LDA on rescaled PBEsol geometries predicts that the step edge parallel to [010] between (100) terraces of Cu in Fm-3m (not reconstructed, height of one monolayer) (remark: not checked against measurements; not resolved from the numerical error) has a prefactor A of the repulsive energy per unit length A/w² between steps a distance w apart of 91 meV Å.